Simulation summary

| crystal | theory | relative contribution of phonon coherences to the lattice thermal conductivity at 300 K (BTE, r2SCAN+U) [%] | mean phonon Γ/ω at 300 K (r2SCAN+U BTE) [%] |
|---|---|---|---|
| monoclinic Gd$_2$Mo$_3$O$_{12}$ | Boltzmann equation in r2SCAN+U | 39.71 | 4.51 |